{"formula": "amorphous-phase Ga₂O₃", "case": "Ga atom (bonded to 4 O and 1 H; to 5 O without the defect; 2.02 Å from the defect) at an O vacancy holding one H (charge +1; as H on metal; the missing O was bonded to 3 Ga; nearest metals Ga at 2.0 Å, Ga at 2.0 Å, Ga at 2.2 Å, Ga at 3.1 Å and Ga at 3.3 Å)", "xc": "HSE06 on r²SCAN geometries", "remark": "such values missed their lab check; a learned potential made the glass", "C_Q(⁷¹Ga) [MHz]": 14.1}
{"formula": "amorphous GaZnO_x (Ga/Zn = 2/1)", "case": "Ga atom (with a share of the trapped electrons; neighbours O at 1.91, 1.93 and 1.94 Å; nearest metal Zn at 2.37 Å; 4.08 Å from the defect) at an O vacancy holding one H (charge -1; as H on metal; the missing O was bonded to 2 Ga and 2 Zn; nearest metals Ga at 1.6 Å, Ga at 2.1 Å, Zn at 2.4 Å, Zn at 3.3 Å and Zn at 3.4 Å)", "xc": "DFT-r2SCAN", "remark": "such values missed their lab check; a learned potential made the glass; metals trap two of the electrons; includes a lasting rearrangement of the glass", "C_Q(⁷¹Ga) [MHz]": -30.8, "asymmetry η_Q of the quadrupole coupling tensor": 0.50}